Calculated properties

AsH3 on θ = 0.25 ML O (hcp hollows, 2×2) on Ru(0001), coverage 0.99 per nm², reacted: split into As (on Ru) and 3 × H (on Ru), 3 As-H bonds opened; rev-vdW-DF2 (remark: not checked against measurements; other products may be lower); adsorption energy with surface reaction, referenced to the gas-phase molecule (exothermic negative): -2.96 eV
adsorbate-free Co(0001), F atom (bonded to C; one of 6 alike) of intact adsorbed hexafluorobutadiene, coverage 1.19 per nm²; RPBE ΔSCF on r2SCAN+rVV10 geometries (remark: its lab check passed, but had no case like this); F 1s XPS peak position on a Fermi-referenced binding-energy scale calibrated with one measured line: 686.04 eV